Simulation summary

compound	symmetry	system	functional	remark	result
tetragonal OS2SnTh	P4/nmm	compare: mixture	DFT (PBEsol)	-	volume calculated with the PBEsol functional 20.15 Å3/atom; formation energy calculated with the PBEsol functional -2.020 eV per atom
tetragonal Cs2FeMgO4	I-4	-	r2SCAN+U	-	E_form -1.86 eV per atom
rhombohedral Co9Ga8Sm2	R-3m	-	r2SCAN meta-GGA	4f moments left out	magnetic moment per atom 0.00 μB per atom
tetragonal ordered NaIn0.5Al0.5S2	I-4	-	r2SCAN+rVV10	-	atomic volume 23.9 Å3/atom
A15 V3Au	Pm-3n	-	DFT (PBE)	-	D_calc 10.05 g/cm³; energy relative to the most stable decomposition products -5 meV/atom; E_coh 4.86 eV per atom; density of states at the Fermi energy 1.66 per eV per atom
tetragonal CrH2	I4/mmm	-	r2SCAN meta-GGA	-	E_form 0.00 eV per atom
orthorhombic ordered K0.5Li0.5MnO2	Cmcm	-	r2SCAN+U+rVV10	-	largest local moment 3.31 μ_B; volume magnetization μ0M 0.00 T; energy of the lowest non-ferromagnetic order relative to the ferromagnetic state -50 meV per magnetic atom
hexagonal FeMn4Sb5	P63/mmc	-	r2SCAN meta-GGA	-	E_form -0.15 eV per atom
orthorhombic GaITe	Pnnm	-	r2SCAN meta-GGA	-	magnetic moment per atom 0.00 μB per atom
orthorhombic As2GeLi2Mg4	Imm2	-	r2SCAN meta-GGA	-	magnetic moment per atom 0.00 μB per atom
tetragonal CuO3Ti	P4/nmm	-	HSE06 hybrid DFT	-	calculated Eg (direct) 2.06 eV
triclinic Al2Mg7O10	P-1	-	r2SCANh	-	calculated Eg (direct) 6.57 eV; D_calc 3.64 g/cm³